orthorhombic RhGeTe (Pbca) by r²SCAN, intrinsic part, bands filled at 300 K → spin Hall conductivity in r2SCAN with the spin along its own flow 1 ħ/e S/cm, spin Hall conductivity in r2SCAN 3 ħ/e S/cm
hexagonal YPdTl (P-62m) by r²SCAN, intrinsic part, bands filled at 300 K → spin Hall conductivity in r2SCAN with the spin along its own flow 209 ħ/e S/cm, spin Hall conductivity in r2SCAN 431 ħ/e S/cm
cubic MgPdTe (F-43m) by r²SCAN, intrinsic part, bands filled at 300 K → spin Hall conductivity in r2SCAN with the spin along its own flow 0 ħ/e S/cm, spin Hall conductivity in r2SCAN 90 ħ/e S/cm
tetragonal Y5SiTe4 (I4/m) by r²SCAN, intrinsic part, bands filled at 300 K → spin Hall conductivity in r2SCAN with the spin along its own flow 25 ħ/e S/cm, spin Hall conductivity in r2SCAN -37 ħ/e S/cm
cubic NbSn (P2_13) by r²SCAN, intrinsic part, bands filled at 300 K → spin Hall conductivity in r2SCAN with the spin along its own flow 282 ħ/e S/cm, spin Hall conductivity in r2SCAN -525 ħ/e S/cm
tetragonal PdAg3 (I4/mmm) by r²SCAN, intrinsic part, bands filled at 300 K → spin Hall conductivity in r2SCAN with the spin along its own flow 29 ħ/e S/cm, spin Hall conductivity in r2SCAN 129 ħ/e S/cm
trigonal La2LuSe3 (P-3m1) by r²SCAN, intrinsic part, bands filled at 300 K → spin Hall conductivity in r2SCAN with the spin along its own flow 26 ħ/e S/cm, spin Hall conductivity in r2SCAN -43 ħ/e S/cm
Hf3SiC (Cmcm) by r²SCAN, intrinsic part, bands filled at 300 K → spin Hall conductivity in r2SCAN with the spin along its own flow 80 ħ/e S/cm, spin Hall conductivity in r2SCAN -158 ħ/e S/cm
TaNiSi (Pnma) by r²SCAN, intrinsic part, bands filled at 300 K → spin Hall conductivity in r2SCAN with the spin along its own flow 120 ħ/e S/cm, spin Hall conductivity in r2SCAN -317 ħ/e S/cm
SrRu2Zn2B (P4/mmm) by r²SCAN, intrinsic part, bands filled at 300 K (remark: without its moments) → spin Hall conductivity in r2SCAN with the spin along its own flow 235 ħ/e S/cm, spin Hall conductivity in r2SCAN 210 ħ/e S/cm
orthorhombic ScSe5 (Cmcm) by r²SCAN, intrinsic part, bands filled at 300 K → spin Hall conductivity in r2SCAN with the spin along its own flow 46 ħ/e S/cm, spin Hall conductivity in r2SCAN 58 ħ/e S/cm
rhombohedral MoPd4 (R-3m) by r²SCAN, intrinsic part, bands filled at 300 K → spin Hall conductivity in r2SCAN with the spin along its own flow 45 ħ/e S/cm, spin Hall conductivity in r2SCAN 599 ħ/e S/cm
orthorhombic Y3SbTe2 (Immm) by r²SCAN, intrinsic part, bands filled at 300 K → spin Hall conductivity in r2SCAN with the spin along its own flow 15 ħ/e S/cm, spin Hall conductivity in r2SCAN -34 ħ/e S/cm
tetragonal Ca3YPd4 (P4/mmm) by r²SCAN, intrinsic part, bands filled at 300 K → spin Hall conductivity in r2SCAN with the spin along its own flow 9 ħ/e S/cm, spin Hall conductivity in r2SCAN 134 ħ/e S/cm
MgSn2As2 (Cmc21) by r²SCAN, intrinsic part, bands filled at 300 K → spin Hall conductivity in r2SCAN with the spin along its own flow 0 ħ/e S/cm, spin Hall conductivity in r2SCAN 5 ħ/e S/cm
hexagonal Ti2Ge (P-62m) by r²SCAN, intrinsic part, bands filled at 300 K → spin Hall conductivity in r2SCAN with the spin along its own flow 1 ħ/e S/cm, spin Hall conductivity in r2SCAN -31 ħ/e S/cm